Simulation summary

substrate-free 1L 2H-WSe2 with one Mn adatom was studied in HSE (remark: such sites, shapes and spins missed their lab check), where its Δz of Mn above the outermost atomic plane (q = 0) equals 2.77 angstrom and its Bader charge on Mn (q = 0) equals 0.22 e.